Computed values

bare TiN(100), surface Ti atom (bonded to 5 N, and to Xe of the adsorbate; 0.1 Å below the adsorbate-free surface's top heavy atom) beside reacted XeF2 (split into Xe (on Ti) and 2 × F (on Ti)), coverage 0.86 per nm² / PBEsol ΔSCF on r2SCAN+rVV10 geometries (remark: its lab check passed, but had no case like this; its calibration, in a metal, may not carry over; other products may be lower) / Ti 2p3/2 binding energy (referenced to the Fermi level, calibrated to one measured line): 454.81 eV
clean C54-TiSi2(001), surface Ti atom (bonded to 8 Si, and to O of the adsorbate; 0.1 Å above the adsorbate-free surface's top heavy atom; one of 2 alike) beside intact adsorbed MoO2Cl2, θ = 0.64 nm⁻² / r2SCAN ΔSCF on r2SCAN+rVV10 geometries (remark: its lab check passed, but had no case like this; the thin slab distorts; the surface is metastable, as it has a lower form; partly dissociated, with a bond stretched by over 18%; its calibration, in a metal, may not carry over; at best metastable, as a reacted form is lower) / Ti 2p3/2 binding energy (referenced to the Fermi level, calibrated to one measured line): 454.18 eV